Calculated properties

According to r²SCAN, a (1 1 1)-oriented surface of tetragonal MnAl$_2$Si (P4$_2$/mnm) (remark: on (111), next to Mn) has a r²SCAN barrier height E$_b$ for dissociative chemisorption of gaseous CH$_4$ of 0.452 eV, an activation barrier E$_a$ for CH$_4$(ads) dissociation calculated with the r2SCAN functional of 0.64 eV and an E$_{TS}$(CH$_4$ dissociation, r²SCAN) of 0.45 eV.